Calculated properties

crystal & functional & remark & result \\
\hline
amorphous Al₂₄.₁Si₉.₈Li₆.₉O₅₉.₂ & r2SCAN+rVV10 & a learned potential made the glass; this method failed its lab check; its conductivities tend to be low & Allen-Feldman thermal conductivity at 300 K 1.22 W/(m K); thermal diffusivity α at 300 K 0.536 mm²/s \\
amorphous In69Ga21Al10 oxide & r2SCAN+rVV10 & a learned potential made the glass; this method failed its lab check; its conductivities tend to be low & kAF (T = 600 K) 0.856 W/(m K) \\